DFT results

amorphous multicomponent oxide with In, Ga and Zn cations in a mole ratio of 1:1:2, In atom (bonded to 4 O; to 5 O without the defect; 2.88 Å from the defect) at an O vacancy holding two H (charge +2; as one H on metal and a hydroxyl; the missing O was bonded to 3 In and 1 Zn; nearest metals Zn at 1.9 Å, In at 2.0 Å, In at 2.3 Å, In at 2.9 Å and Zn at 3.7 Å) | HSE06 on r2SCAN geometries (remark: such values missed their lab check, which had only other elements; a learned potential made the glass) | C_Q (e²qQ/h) of ¹¹⁵In -409 MHz
amorphous In-Ga mixed oxide with a molar In-to-Ga ratio of 1:2, In atom (bonded to 5 O at 2.02 to 2.18 Å), melt-quench model no. 1, without defects | r2SCAN with semicore states (remark: such values missed their lab check, which had only other elements; a learned potential made the glass) | C_Q (e²qQ/h) of ¹¹⁵In 186 MHz
amorphous In-Zn mixed oxide with a molar In-to-Zn ratio of 1:5, In atom (bonded to 6 O at 2.06 to 2.27 Å), melt-quench model no. 1, without defects | DFT-r2SCAN (remark: such values missed their lab check, which had only other elements; a learned potential made the glass) | C_Q (e²qQ/h) of ¹¹⁵In -188 MHz | EFG asymmetry parameter η 0.04
amorphous In-Ga-Zn oxide (In:Ga:Zn = 2:1:2), In atom (bonded to 6 O at 2.16 to 2.28 Å), defect-free, quenched sample 2 | LAK on r2SCAN geometries (remark: such values missed their lab check, which had only other elements; a learned potential made the glass) | C_Q (e²qQ/h) of ¹¹⁵In 127 MHz
amorphous In-Ga mixed oxide with a molar In-to-Ga ratio of 1:1, In atom (bonded to 5 O; 2.52 Å from the defect) at an O vacancy holding one H (charge +1; as H on metal; the missing O was bonded to 3 In; nearest metals In at 2.0 Å, In at 2.2 Å, In at 2.5 Å, Ga at 3.4 Å and In at 3.4 Å) | HSE06 on r2SCAN geometries (remark: such values missed their lab check, which had only other elements; a learned potential made the glass) | C_Q (e²qQ/h) of ¹¹⁵In 249 MHz
amorphous InGaZnO<sub>4</sub> quenched at 3 K/ps, In atom (with a share of the trapped electrons; neighbours O at 2.27, 2.30, 2.35, 2.44 and 2.51 Å; H at 2.03 Å; nearest metal Ga at 2.73 Å; 1.74 Å from the defect) at an O vacancy holding one H (charge -1; as H on metal; the missing O was bonded to 2 In and 1 Ga; nearest metals Ga at 1.7 Å, In at 1.8 Å, In at 2.2 Å, Ga at 3.3 Å and Zn at 3.5 Å) | DFT-r2SCAN (remark: such values missed their lab check, which had only other elements; a learned potential made the glass; it may ionize in a larger cell; metals trap two of the electrons, and in HSE06 such forms are almost never as stable as charge +1) | C_Q (e²qQ/h) of ¹¹⁵In -238 MHz | EFG asymmetry parameter η 0.89
amorphous In-Ga-Zn oxide (In:Ga:Zn = 3:1:1), In atom (bonded to 6 O; 2.80 Å from the defect) at an O vacancy holding one H (charge -1; as H on metal; the missing O was bonded to 3 In and 1 Ga; nearest metals Ga at 1.4 Å, In at 2.0 Å, In at 2.5 Å, In at 3.6 Å and Ga at 3.9 Å) | DFT-r2SCAN (remark: such values missed their lab check, which had only other elements; a learned potential made the glass; metals trap two of the electrons, and in HSE06 such forms are almost never as stable as charge +1) | C_Q (e²qQ/h) of ¹¹⁵In 155 MHz | EFG asymmetry parameter η 0.60
amorphous In-Ga mixed oxide with a molar In-to-Ga ratio of 3:1, In atom (bonded to 5 O at 2.08 to 2.18 Å), melt-quench model no. 4, without defects | LAK on r2SCAN geometries (remark: such values missed their lab check, which had only other elements; a learned potential made the glass) | C_Q (e²qQ/h) of ¹¹⁵In 181 MHz
amorphous multicomponent oxide with In, Ga and Zn cations in a mole ratio of 2:1:1, In atom (bonded to 4 O and 1 H; to 5 O without the defect; 1.80 Å from the defect) at an O vacancy holding two H (charge +2; as one H on metal and a hydroxyl; the missing O was bonded to 1 In, 1 Ga and 2 Zn; nearest metals In at 1.8 Å, Zn at 2.0 Å, Zn at 2.2 Å, Ga at 2.4 Å and Zn at 3.6 Å) | HSE06 on r2SCAN geometries (remark: such values missed their lab check, which had only other elements; a learned potential made the glass) | C_Q (e²qQ/h) of ¹¹⁵In 112 MHz
amorphous multicomponent oxide with In, Ga and Zn cations in a mole ratio of 2:2:1, In atom (bonded to 5 O; 3.27 Å from the defect) at interstitial H (charge +1; as a hydroxyl; nearest metals In at 2.4 Å, In at 2.6 Å, Ga at 2.7 Å, In at 3.1 Å and In at 3.3 Å) | LAK on r2SCAN geometries (remark: such values missed their lab check, which had only other elements; a learned potential made the glass; includes a lasting rearrangement of the glass; the sign means little, as η is near 1) | C_Q (e²qQ/h) of ¹¹⁵In 181 MHz
amorphous In-Zn mixed oxide with a molar In-to-Zn ratio of 5:1, In atom (bonded to 6 O; 3.40 Å from the defect) at interstitial H (charge -1; as a hydroxyl; nearest metals In at 2.5 Å, In at 2.6 Å, In at 2.6 Å, In at 2.7 Å and In at 3.0 Å) | LAK on r2SCAN geometries (remark: such values missed their lab check, which had only other elements; a learned potential made the glass; it may ionize in a larger cell; metals trap two of the electrons, and in HSE06 such forms are almost never as stable as charge +1; includes a lasting rearrangement of the glass) | C_Q (e²qQ/h) of ¹¹⁵In 219 MHz
amorphous In-Zn mixed oxide with a molar In-to-Zn ratio of 2:1, In atom (bonded to 5 O at 2.05 to 2.20 Å), melt-quench model no. 1, without defects | DFT-r2SCAN (remark: such values missed their lab check, which had only other elements; a learned potential made the glass) | C_Q (e²qQ/h) of ¹¹⁵In -212 MHz | EFG asymmetry parameter η 0.37
a-In<sub>2</sub>O<sub>3</sub>, In atom (bonded to 6 O; to 5 O without the defect; 2.55 Å from the defect) at interstitial H (charge -1; as a hydroxyl; nearest metals In at 2.4 Å, In at 2.5 Å, In at 2.6 Å, In at 2.8 Å and In at 3.1 Å) | LAK on r2SCAN geometries (remark: such values missed their lab check, which had only other elements; a learned potential made the glass; the structure isn't a minimum in HSE06; metals trap two of the electrons, and in HSE06 such forms are almost never as stable as charge +1; includes a lasting rearrangement of the glass; the sign means little, as η is near 1) | C_Q (e²qQ/h) of ¹¹⁵In 141 MHz
amorphous In-Ga-Zn oxide (In:Ga:Zn = 3:1:2), In atom (neighbours O at 2.11, 2.14, 2.15, 2.22, 2.31 and 2.44 Å; nearest metal Ga at 3.03 Å; 2.78 Å from the defect) at interstitial H (charge +1; as a hydroxyl; nearest metals In at 2.6 Å, In at 2.7 Å, In at 2.8 Å, Ga at 2.8 Å and In at 2.9 Å) | DFT-r2SCAN (remark: such values missed their lab check, which had only other elements; a learned potential made the glass) | C_Q (e²qQ/h) of ¹¹⁵In -237 MHz | EFG asymmetry parameter η 0.18
amorphous multicomponent oxide with In, Ga and Zn cations in a mole ratio of 4:1:1, In atom (bonded to 6 O at 2.10 to 2.28 Å), melt-quench model no. 4, without defects | DFT-r2SCAN (remark: such values missed their lab check, which had only other elements; a learned potential made the glass) | C_Q (e²qQ/h) of ¹¹⁵In -192 MHz | EFG asymmetry parameter η 0.66
amorphous In-Ga mixed oxide with a molar In-to-Ga ratio of 1:5, In atom (with a share of the trapped electrons; neighbours O at 2.16, 2.19, 2.48 and 2.56 Å; nearest metal Ga at 2.61 Å; 1.82 Å from the defect) at an O vacancy holding one H (charge -1; as H on metal; the missing O was bonded to 3 Ga; nearest metals Ga at 1.6 Å, In at 1.8 Å, Ga at 2.1 Å, Ga at 3.1 Å and Ga at 3.4 Å) | DFT-r2SCAN (remark: such values missed their lab check, which had only other elements; a learned potential made the glass; metals trap two of the electrons, and in HSE06 such forms are almost never as stable as charge +1; the sign means little, as η is near 1) | C_Q (e²qQ/h) of ¹¹⁵In 296 MHz | EFG asymmetry parameter η 0.91